r2SCAN+rVV10 gives AuIn4S3 (space group Pmmn) a crystal density of 6.44 g/cc.

r2SCAN+U+rVV10 gives NH4NiPO4·H2O (space group Pmn21) a crystal density of 2.77 g/cc. Measurements on it find a density of 2.7 g/cm³ (orthorhombic).

DFT-r2SCAN predicts that K4O7V2 (space group C2/m) has a crystal density of 2.72 g/cc.

DFT-r2SCAN gives AlMg4Sr2Zn3 (space group P-4m2) a crystal density of 3.35 g/cc.

DFT-r2SCAN gives SnNbF6 (space group C2/m) a crystal density of 3.57 g/cc.

DFT-r2SCAN gives BaAu6Sn4 (space group P-6) (remark: elastically unstable) a crystal density of 11.3 g/cc.

DFT-r2SCAN gives Al2Cu2La3 (space group Immm) a crystal density of 5.69 g/cc.

DFT-r2SCAN predicts that B4PuW (space group Pbam) has a crystal density of 12.2 g/cc.

DFT-r2SCAN gives ScZn2Zr6 (space group C2/m) a crystal density of 6.23 g/cc.

DFT-r2SCAN predicts that Cu2O5Ru (space group C2/m) has a crystal density of 4.85 g/cc.

DFT-r2SCAN predicts that AuCo4Nb (space group F-43m) has a crystal density of 11.3 g/cc.

DFT-r2SCAN predicts that YZn3As3 (space group P63/mmc) has a crystal density of 5.67 g/cc.

r2SCAN+U predicts that La4MgMn3O12 (space group P-1) has a crystal density of 6.52 g/cc.

DFT-r2SCAN predicts that DyN6Sm5 (space group C2/m) (remark: 4f levels left out) has a crystal density of 8.70 g/cc.

r2SCAN+rVV10 predicts that AsBiCa2Ga (space group P2_1/m) has a crystal density of 5.09 g/cc.

r2SCAN+U predicts that CsFeO8Se2 (space group P-3m1) has a crystal density of 3.63 g/cc.

DFT-r2SCAN predicts that GaRh4Sc2Sn (space group R-3m) has a crystal density of 9.17 g/cc.

r2SCAN+rVV10 gives AsBaBiCu (space group P4/nmm) a crystal density of 7.39 g/cc.

DFT-r2SCAN gives CuInY4 (space group P2_1/m) a crystal density of 5.47 g/cc.

DFT-r2SCAN gives TaV3C2 (space group Imma) a crystal density of 8.39 g/cc.

DFT-r2SCAN predicts that C6CrCs2LiN6 (space group Fm-3m) has a crystal density of 2.56 g/cc.

DFT-r2SCAN gives B6Np (space group Pm-3m) a crystal density of 7.25 g/cc.

DFT-r2SCAN gives Hf2RuV2 (space group I4/mmm) a crystal density of 10.9 g/cc.

r2SCAN+rVV10 predicts that I12RuY7 (space group R-3) has a crystal density of 5.05 g/cc.

DFT-r2SCAN predicts that Al3CoTi12 (space group P4/mmm) has a crystal density of 4.57 g/cc.

DFT-r2SCAN predicts that K2Al2Si3O10 (space group Fdd2) has a crystal density of 2.51 g/cc.

DFT-r2SCAN predicts that Ag5In2Sn (space group I4/mmm) (remark: elastically unstable) has a crystal density of 9.31 g/cc.

r2SCAN+rVV10 gives Ba4InO (space group Cmcm) (remark: elastically unstable) a crystal density of 5.16 g/cc.

r2SCAN+U predicts that Sr4MnTaO8 (space group Cmmm) has a crystal density of 5.97 g/cc.

r2SCAN+U gives F3FeTl (space group Cmmm) (remark: elastically unstable) a crystal density of 7.21 g/cc.

DFT-r2SCAN gives BBaF10V (space group Pnma) a crystal density of 3.20 g/cc.

r2SCAN+U gives 6H-MnO3Sr a crystal density of 5.56 g/cc.